clean Ru(0001) surface, C atom (bonded to H, 2 C and Hf; C-C 1.43 to 1.46 Å, C-Hf 2.38 Å) of intact adsorbed Hf(MeCp)2Me(OMe), surface concentration Γ = 0.63 nm⁻² / r2SCAN+rVV10 (remark: partly dissociated, with a bond stretched by over 18%; at best metastable, as a reacted form is lower) / interatomic distance between bonded C and H atoms: 1.09 Å / height along the surface normal, measured from the adsorbate-free slab's topmost heavy atom: 3.8 Å